hybrid DFT (HSE06) predicts that the (001) surface of CaZnSn [Pnma] (7.9 Å film) (remark: doubtful: it includes the strain energy of another functional's geometry) has an E_surf of 0.83 J m⁻². DFT (PBEsol) gives the (010) surface of Nb3AsP2 [Fdd2] (3.6 Å film) an E_surf of 2.26 J m⁻².